First-principles data

With ωB97X-D3(BJ), we obtain for the exit-channel complex of the protolysis ZrF4(g) + HBr(g) → ZrBrF3(g) + HF(g) (singlet spin state) a Zr–F distance (bond broken in the reaction) of 2.45 Å, a Mayer bond order (MBO) of the Zr–F bond cleaved during the reaction of 0.20, a H–Br distance (bond broken in the reaction) of 2.42 Å, a Mayer bond order (MBO) of the H–Br bond cleaved during the reaction of 0.07, a Zr-Br internuclear distance for the bond formed in going from reactants to products of 2.55 Å and a Mayer bond order of the Zr–Br bond formed in the reaction of 0.86.
With ωB97X-D3(BJ), we obtain for the transition state of the gas-phase protolysis Zr(OH)F3 + H2O → Zr(OH)2F2 + HF (singlet path) a r(Zr–F) for the bond being broken of 2.29 Å, an order of the breaking zirconium-fluorine bond from Mayer analysis of 0.35, a r(H–O) for the bond being broken of 1.30 Å, an order of the breaking hydrogen-oxygen bond from Mayer analysis of 0.34, a d(Zr–O) of the forming bond of 2.08 Å and a Mayer bond order (MBO) of the Zr–O bond being formed of 0.61.